DFT results

## bare TiN(100) vs. a-SiO2, σ(OH) = 4.1 nm⁻², initial uptake of RuO4 after the inhibitor pyrrole (100 Pa; a layer with a one-molecule gap in each cell wherever it stays), precursor partial pressure 10 Pa
transition-state theory on optB88-vdW//r²SCAN+rVV10 (no better than guessing on published processes) results
remark: r2SCAN+rVV10 missed its lab check on sticking probabilities; first steps on ideal surfaces, not a film's selectivity; one patch of a glass that a learned potential made; the limits are for a further step that takes 1 s or no time; the slab has a lower form; this approach missed its lab check on selectivity; uptake on SiO2 is rough; uptake on TiN(100) may be too high
lower limit of log10 of the uptake rate on TiN(100) over that on SiO2 (150 °C): 10.1
lower limit of log10 of the uptake rate on TiN(100) over that on SiO2 (250 °C): 9.0
lower limit of log10 of the uptake rate on TiN(100) over that on SiO2 (350 °C): 8.2
upper limit of log10 of the uptake rate on TiN(100) over that on SiO2 (150 °C): 22.2
upper limit of log10 of the uptake rate on TiN(100) over that on SiO2 (250 °C): 21.1
upper limit of log10 of the uptake rate on TiN(100) over that on SiO2 (350 °C): 20.3